crystal	symmetry	system	theory	result
BaNi₃Si₂(0001)	P6₃/mmc, no. 194	-	BEEF-vdW, on RPBE's structures	BEEF-vdW hydrogen adsorption energy E_ads -0.37 eV; BEEF-vdW adsorption energy of CO -1.30 eV; BEEF-vdW adsorption energy of H relative to that of CO 0.93 eV
Co5Al6	Immm	(001) surface	BEEF-vdW, on RPBE's structures	BEEF-vdW hydrogen adsorption energy E_ads -0.40 eV; BEEF-vdW sulfur adsorption energy E_ads -1.78 eV; E_ads(H) − E_ads(S) (BEEF-vdW) 1.38 eV
Al₃Si₄Y₂(101)	Cmce, no. 64	slab: large	BEEF-vdW, on RPBE's structures	BEEF-vdW hydrogen adsorption energy E_ads -0.35 eV; BEEF-vdW sulfur adsorption energy E_ads -2.32 eV; E_ads(H) − E_ads(S) (BEEF-vdW) 1.96 eV
AsCZr₃(130)	Cmcm, no. 63	-	BEEF-vdW, on RPBE's structures	BEEF-vdW hydrogen adsorption energy E_ads -1.36 eV
C₂TaZr(101̄4)	R3̄m, no. 166	-	BEEF-vdW, on RPBE's structures	BEEF-vdW hydrogen adsorption energy E_ads 0.04 eV
LuPt2Ge	Cmcm	(130) surface	BEEF-vdW, on RPBE's structures	BEEF-vdW hydrogen adsorption energy E_ads -0.34 eV
B₂Mo₂Ru(101)	P4/mnc, no. 128	slab: large	BEEF-vdW, on RPBE's structures	BEEF-vdW hydrogen adsorption energy E_ads -0.54 eV
Cr5Al2C3	R-3m	(01-12) surface	BEEF-vdW, on RPBE's structures	BEEF-vdW hydrogen adsorption energy E_ads -0.38 eV
tetragonal Mo₅Si₃(001)	-	slab: large	BEEF-vdW, on RPBE's structures	BEEF-vdW hydrogen adsorption energy E_ads -0.67 eV; BEEF-vdW chlorine adsorption energy E_ads -2.02 eV; E_ads(H) − E_ads(Cl) (BEEF-vdW) 1.35 eV
GaGeNb(010)	Cmcm, no. 63	-	BEEF-vdW, on RPBE's structures	BEEF-vdW hydrogen adsorption energy E_ads 0.14 eV
AlMgSi(001)	Pnma, no. 62	-	BEEF-vdW, on RPBE's structures	BEEF-vdW hydrogen adsorption energy E_ads -0.17 eV; BEEF-vdW adsorption energy of CO -0.50 eV; BEEF-vdW adsorption energy of H relative to that of CO 0.32 eV
B₂Mo₅Si (T2)	-	(001) facet	BEEF-vdW, on RPBE's structures	BEEF-vdW hydrogen adsorption energy E_ads -0.63 eV; BEEF-vdW adsorption energy of CO -2.24 eV; BEEF-vdW adsorption energy of H relative to that of CO 1.60 eV
Li₇Pd₅(101̄)	C2/m, no. 12	-	BEEF-vdW, on RPBE's structures	BEEF-vdW hydrogen adsorption energy E_ads -0.43 eV; BEEF-vdW sulfur adsorption energy E_ads -2.22 eV; E_ads(H) − E_ads(S) (BEEF-vdW) 1.79 eV
CGeTiV(101̄0)	P3̄m1, no. 164	-	BEEF-vdW, on RPBE's structures	BEEF-vdW hydrogen adsorption energy E_ads 0.28 eV; BEEF-vdW adsorption energy of OH -0.98 eV; BEEF-vdW adsorption energy of H relative to that of OH 1.27 eV
E-phase NiSiTi(101)	-	-	BEEF-vdW, on RPBE's structures	BEEF-vdW hydrogen adsorption energy E_ads -0.77 eV; BEEF-vdW adsorption energy of OH -1.95 eV; BEEF-vdW adsorption energy of H relative to that of OH 1.18 eV
SrMgPt	Pnma	(101) surface	BEEF-vdW, on RPBE's structures	BEEF-vdW hydrogen adsorption energy E_ads -0.32 eV; BEEF-vdW adsorption energy of CO -1.01 eV; BEEF-vdW adsorption energy of H relative to that of CO 0.69 eV